crystal; theory; result
As-for-Si substitution in layer 2 of wide a-Ti0.50(Si,Ge)0.50/Si0.5Ge0.5 interface sample 1 (site 1, NN: 3 Ge + 1 Si); a tunnelling model on r²SCAN (VASP, relaxed); base-10 logarithm of the contact resistivity in Ω·cm² -9.06
silicon contacted by amorphous Mo0.33Si0.67 (sample 2) with Sn in place of Si at site 1 of plane 4 (4 neighboring Si atoms); PET-MAD (a learned potential, unrelaxed); dopant segregation energy referenced to the bulk 0.01 eV
In for Si in plane 2 (site 4, with 1 Hf and 4 Si as neighbours) at a contact of amorphous Hf0.50Si0.50 on Si, sample 4; r²SCAN (VASP, relaxed, spin orbit: False); "dopant segregation energy referenced to the bulk -1.72 eV; electron Schottky barrier shift Δφ_Bn 0.171 eV; volume increase due to the dopant 8.30 Å^3"
silicon contacted by amorphous Ti0.50Si0.50 (sample 3) with As in place of Si at site 1 of plane 4 (4 neighboring Si atoms); HSE06 + spin-orbit coupling; "dopant segregation energy referenced to the bulk -0.153 eV; electron Schottky barrier shift Δφ_Bn -0.391 eV"